First-principles data

orthorhombic vanadium monoxide (Pmmn), temperature: 300, mass of: V, mass: 24.3 by Boltzmann equation in the hybrid HSE06, with V's mass set to 24.3 (remark: without scattering by spins) => average κ<sub>L</sub> at 300 K (HSE06 BTE, one element's mass modified) 94.73 W/(m·K), phonon thermal conductivity κ<sub>ph</sub> in the best heat-conducting direction at 300 K from HSE06 Boltzmann transport, with the mass of one atomic species altered 116.66 W/(m·K), lattice thermal conductivity along the least conductive direction at 300 K (BTE, HSE06, atomic mass of one element changed) 78.53 W/(m·K), κ<sub>L</sub>,max/κ<sub>L</sub>,min at 300 K (HSE06 phonon BTE, mass of one element altered) 1.49, directionally averaged lattice thermal conductivity of the isotopically pure crystal at 300 K from the Boltzmann transport equation using HSE06, with an altered atomic mass for one element 95.00 W/(m·K), a-axis phonon thermal conductivity κ<sub>ph</sub> at T = 300 K from HSE06 Boltzmann transport with one element's mass artificially changed 116.66 W/(m·K)
ZnAs2 (P21/c), (20-1) surface by r²SCAN => specific surface energy 0.57 J/m^2
CrB (Cmcm), (131) surface, no spin by PBEsol => work function 4.50 eV [measured: CrB (Cmcm): work function 3.03 eV (298 K)]
tetragonal PdHgTl<sub>2</sub> (P4<sub>2</sub>/mnm) by r²SCAN => D<sub>calc</sub> 11.77 g/cm^3, decomposition energy ΔE<sub>d</sub> (compound minus competing phases) 43 meV per atom, cohesive energy (E<sub>coh</sub>) 2.28 eV per atom, total density of states (TDOS) at E<sub>F</sub> 0.53 per eV per atom
tetragonal NdBiOS<sub>2</sub> (P4/nmm) by HSE06+D3 (remark: 4f moments left out) => net magnetization 0.00 μB/atom
orthorhombic LaPd<sub>4</sub>Ag (Cmmm), (2 2 1) facet by r²SCAN => work function 3.85 eV
orthorhombic NaAlSn<sub>3</sub> (Pnma) by HSE06+D3 => net magnetization 0.00 μB/atom
cubic WPtBe<sub>4</sub> (F-43m) by r²SCAN => V/N 10.3 Å^3/atom
hexagonal IrBe (P-6m2), (11-23) facet by r²SCAN => specific surface energy 2.78 J/m^2
SrLaCuHgO4 (P2/m), temperature: 300, grain: 50 by Boltzmann equation in PET-MAD, on a structure that the potential relaxed and DFT didn't => average κ<sub>L</sub> at 300 K (MLIP, BTE) 7.82 W/(m·K), phonon thermal conductivity in the direction of highest conductivity at 300 K from Boltzmann transport calculations with an ML potential 11.52 W/(m·K), phonon thermal conductivity κ<sub>ph</sub> in the direction where it is lowest, from the Boltzmann equation with an ML potential at 300 K 5.39 W/(m·K), highest-to-lowest directional ratio of lattice thermal conductivity κ<sub>l</sub> at 300 K obtained by solving the BTE with a machine learning potential (MLP) 2.14, isotropic average of κ<sub>l</sub> at 300 K in the absence of isotopic disorder (MLFF-based Boltzmann transport calculation) 7.86 W/(m·K), mean relative phonon linewidth at 300 K (BTE, machine-learning potential) 2.88 %
BaSiO3 (C2/c), (11-1) surface by r²SCAN => specific surface energy 0.62 J/m^2
orthorhombic magnesium germanium nitride (Pca2<sub>1</sub>) by r2SCAN+rVV10 => κ<sub>lat</sub> along the a axis at 300 K from the phonon Boltzmann equation in r2SCAN 48.75 W/(m·K), phonon thermal conductivity along b at 300 K from r²SCAN Boltzmann transport calculations 49.49 W/(m·K), κ<sub>ph</sub> ∥ c (300 K, BTE, r2SCAN) 45.23 W/(m·K), mean free path above which phonons carry half of the heat at 300 K (Boltzmann transport, r²SCAN) 255.1 nm, Tr(κ<sub>L</sub>)/3 of the isotopically pure material at 300 K (BTE, r2SCAN functional) 52.20 W/(m·K), proportion of heat-carrying phonon scattering due to four-phonon interactions in an r2SCAN BTE calculation at 300 K 1.6 %
hexagonal HgTaS<sub>2</sub> (P6<sub>3</sub>/mmc) by rev-vdW-DF2 => V/N 21.8 Å^3/atom
rhombohedral ZrNb<sub>6</sub> (R-3), (13-41) facet by r²SCAN => specific surface energy 2.22 J/m^2
monoclinic tungsten trioxide (P2<sub>1</sub>) by r²SCAN => calculated E<sub>g</sub>^dir 2.16 eV [measured: WO3 (P21/c): smallest direct gap 3.5 eV (direct optical gap, photoelectrochemical)]
hexagonal HoIr<sub>3</sub>B<sub>2</sub> (P6/mmm) by r²SCAN => formation energy -0.77 eV per atom
tetragonal LiBaO (P4/nmm) by r2SCAN, from the optical spectrum => ħω_p (Drude) 2.38 eV
monoclinic ZnFeOF<sub>3</sub> (P2<sub>1</sub>/m), temperature: 300 by r2SCAN+U (remark: without scattering by spins) => largest principal value of the r2SCAN+U BTE lattice thermal conductivity tensor at 300 K 5.23 W/(m·K), average κ<sub>L</sub> at 300 K without isotope scattering (r2SCAN+U, phonon BTE) 3.17 W/(m·K), BTE-calculated LTC along the a axis at 300 K using r2SCAN+U 2.00 W/(m·K), r2SCAN+U phonon thermal conductivity in the b direction at 300 K from the Boltzmann transport equation 5.23 W/(m·K), c-axis lattice thermal conductivity at 300 K from the Boltzmann transport equation with r2SCAN+U 2.26 W/(m·K)
RaSr2PbTe4 (Cmmm), temperature: 600, doping: 21 by r2SCAN with spin-orbit coupling => m*<sub>cond</sub> (n-type, n = 10²¹ cm⁻³, T = 600 K) 0.78 mₑ, maximum n-type power factor at 600 K (τ = 10 fs) 17.6 μW/(cm K²), doping-optimised n-type power factor along the most favourable axis at 600 K for a 10 fs scattering time 36.5 μW/(cm K²), conductivity mass for p-type doping of 10²¹ cm⁻³ at 600 K 1.64 mₑ, p-type power factor maximised over carrier concentration at 600 K for a 10 fs scattering time 42.8 μW/(cm K²), peak thermoelectric power factor (PF) for holes along the most favourable axis at 600 K with a constant relaxation time of 10 fs 46.4 μW/(cm K²)
orthorhombic InWO<sub>4</sub> (Cmmm) by r2SCAN+U (remark: the magnetic order is undecided) => highest magnetic moment on any atom 0.45 μ_B, μ_0M_s 0.16 T, FM stabilisation energy against the most favourable competing order 0.0 meV per magnetic atom
hexagonal HgNbHS<sub>2</sub> (P-6m2) by r2SCAN+rVV10 => D<sub>calc</sub> 6.79 g/cm^3, decomposition energy ΔE<sub>d</sub> (compound minus competing phases) 18 meV per atom, cohesive energy (E<sub>coh</sub>) 3.98 eV per atom
monoclinic LiCuO<sub>2</sub> (P2<sub>1</sub>/c) by HSE06 => highest zone-centre vibrational wavenumber from HSE06, excluding the LO shift 679 cm⁻¹, HSE06-calculated scattering efficiency S of the strongest Raman band above 50 cm⁻¹ 1384.4 10⁻⁹ per cm and steradian, total Raman scattering efficiency above 50 cm⁻¹ (HSE06, LO modes excluded) 6967.6 10⁻⁹ per cm and steradian, fraction of the total integrated Raman intensity in the strongest peak (HSE06) 20 %
hexagonal Y<sub>6</sub>FeSb<sub>2</sub> (P-62m), wavelength: 555, thickness: 10 by r²SCAN => plasma energy (minimum over polarisation directions) 0.72 eV, intermediate principal plasma energy normalized to the largest 0.56, R(555 nm) 40 %, negative of the ratio of the real to the imaginary part of the permittivity at 555 nm 0.00, perceptual lightness L* 70, CIE a* 2
BiSbTe2Se2 (Cm), temperature: 600, bands: hse06, carriers: electrons, doping: 19 by perturbation theory (r2SCAN) => optical dielectric constant (AMSET input) 18.0
cubic Be<sub>4</sub>Se<sub>3</sub>S (P-43m), temperature: 300 by Boltzmann equation in PET-MAD, on a structure that the potential relaxed and DFT didn't => average κ<sub>L</sub> at 300 K (MLIP, BTE) 65.96 W/(m·K), phonon thermal conductivity in the direction of highest conductivity at 300 K from Boltzmann transport calculations with an ML potential 65.96 W/(m·K), phonon thermal conductivity κ<sub>ph</sub> in the direction where it is lowest, from the Boltzmann equation with an ML potential at 300 K 65.96 W/(m·K), highest-to-lowest directional ratio of lattice thermal conductivity κ<sub>l</sub> at 300 K obtained by solving the BTE with a machine learning potential (MLP) 1.00, isotropic average of κ<sub>l</sub> at 300 K in the absence of isotopic disorder (MLFF-based Boltzmann transport calculation) 93.65 W/(m·K), mean relative phonon linewidth at 300 K (BTE, machine-learning potential) 0.21 %
orthorhombic SrFe<sub>2</sub>O<sub>4</sub> (Cmc2<sub>1</sub>), (1 3 1) facet by r²SCAN (remark: perhaps lowered by a distortion) => specific surface energy 1.24 J/m^2
cubic MgTi<sub>3</sub>N<sub>4</sub> (Pm-3m), spin-orbit: if heavy by r²SCAN => minimum over directions of the phonon-limited resistivity ρ at 300 K (r2SCAN, with SOC correction if any) 22.76 micro-ohm cm, ρ<sub>max</sub>/ρ<sub>min</sub> over directions (r2SCAN, SOC-corrected where applicable) 1.00, phonon-limited resistivity at 77 K from the Ziman formula (r2SCAN, including any spin-orbit correction) 1.49 micro-ohm cm, phonon-limited TCR at 300 K 0.451 % per K, electron transport relaxation time τ<sub>tr</sub> at 300 K (Drude model, r2SCAN, incl. any SOC correction) 6.8 fs, plasma frequency (r2SCAN, with any SOC correction) 5.62 eV
tetragonal V<sub>7</sub>Fe<sub>17</sub>Ga<sub>4</sub>Al<sub>4</sub> (P4/mmm) by r²SCAN => V/N 11.6 Å^3/atom
Li2TiMoO6 (R3) by r2SCANh => electronic contribution to the dielectric constant 4.29, lowest optical phonon frequency at Γ 212 cm⁻¹, highest zone-centre vibrational frequency including the LO shift 884 cm⁻¹
TiV2O3 (P-3m1) by r²SCAN => rigidity modulus 97 GPa, Young's modulus 251 GPa
triclinic rhenium sulfide selenide (P-1), (0 0 1) facet by r2SCAN+rVV10 => specific surface energy 0.18 J/m^2
monoclinic Cs<sub>2</sub>Bi<sub>2</sub>V<sub>2</sub>WO<sub>12</sub> (C2/c) by r²SCAN (remark: with spin-orbit coupling) => decomposition energy ΔE<sub>d</sub> (compound minus competing phases) 31 meV per atom